Simulation summary

Mn4SiTe2 (I4/mmm) | r2SCAN+rVV10 | incompressibility: 28 GPa
Mn2Al9 (Cmcm, #63) | DFT-r2SCAN | incompressibility: 86 GPa